Computed values

1. tetragonal PbTiO3 (P4mm), biaxial ε∥ = +1.6%, (110) plane: mBJ mh* (harmonic average over directions) 0.611 m_e
2. cubic Ni2MgSn (Fm-3m): PBEsol C44 88.52 GPa, Voigt-Reuss-Hill Poisson ratio ν_VRH 0.319, polycrystalline longitudinal elastic wave velocity vl 5.119 km/s, aggregate shear-wave velocity VS 2.638 km/s, Debye temperature (elastic) 363.8 K
3. trigonal MgCdZn2S4 (P3m1), uniaxially strained by -1.5% along [0001]: PBEsol E_strain 1.373 meV/atom, uniaxial normal stress (compression negative) -1.359 GPa
4. trigonal Ge2InSbTe5 (P-3m1), 33% unlike-species pairs, P-3m1 ordering: PBEsol DOS near EF (about ±0.4 eV) 0.342 states/eV per atom